First-principles data

At the BEEF-vdW level, PtMnO$_4$ in I4$_1$md, tetragonal shows a formation energy per atom of -1.04 eV per atom.
According to r²SCAN, Co$_2$Cu$_3$Sr$_2$N$_3$ in Cmcm, orthorhombic has a formation energy per atom of -0.15 eV per atom.
According to r2SCAN+U, TiTbLa$_2$O$_6$ in P2$_1$/c, monoclinic has a formation energy per atom of -3.68 eV per atom.
At the HSE06 level, UBiO$_4$ in R$\bar{3}$m, rhombohedral shows a formation energy per atom of -2.55 eV per atom.
According to r2SCAN+rVV10, MgSiO2(CO3) in P1 has a formation energy per atom of -2.51 eV per atom.
At the r2SCAN+U level, W$_2$Si$_2$O$_7$ in C2/m, monoclinic shows a formation energy per atom of -2.37 eV per atom.
According to r²SCAN, MnMgN$_2$ in R$\bar{3}$m, rhombohedral (non-spin-polarized) has a formation energy per atom of -0.42 eV per atom.
At the r2SCANh level, AlGaO$_3$ in Pna2$_1$, orthorhombic shows a formation energy per atom of -2.71 eV per atom.
At the r²SCAN level, AlGaAg$_2$O$_4$ in Pc, monoclinic shows a formation energy per atom of -1.71 eV per atom.
According to r2SCAN+rVV10, ZrSc$_2$Y$_2$P$_3$ in I4mm, tetragonal has a formation energy per atom of -1.36 eV per atom.
According to r²SCAN, Al$_2$ZnSiO$_6$ in Cmcm, orthorhombic has a formation energy per atom of -2.90 eV per atom.
At the r2SCAN+rVV10 level, SnSbTe in P$\bar{3}$m1, trigonal shows a formation energy per atom of -0.15 eV per atom.